MgZn2Se2Te (Cm), (010) facet, 4.2 Å film by MS0 -> ionization potential 6.01 eV
TiSn2S6, sheet by TM -> ionization potential 6.83 eV
Fr2HgF2Cl2 (I4/mmm), (100) facet, 9.9 Å film by r²SCAN -> ionization potential 5.67 eV
Cu2GeSe2Te (Imm2), (100) facet, 8.1 Å film by HSE06 (remark: doubtful: this k-mesh is coarse for a metal) -> ionization potential 5.41 eV
BaTiS4 (C2/c), (001) facet, 13.9 Å film by GGA-PBEsol -> ionization potential 5.20 eV
MgLa2VO6 (R-3), (11-20) facet, 11.1 Å film by HISS (remark: doubtful: this k-mesh is coarse for a metal) -> ionization potential 6.55 eV
CuHgO2 (C2/m), (010) facet, 7.5 Å film by HSE06 -> ionization potential 5.52 eV
Gd2S3-type Y2O3 (Pnma), (001) facet, 6.4 Å film by HSEsol -> ionization potential 8.34 eV